- Fr<sub>2</sub>Be<sub>3</sub>S<sub>4</sub> (Ibam): r2SCAN meta-GGA mean Bader charge (Fr) 0.81 e, mean Bader charge (Be) 1.68 e, mean Bader charge (S) -1.66 e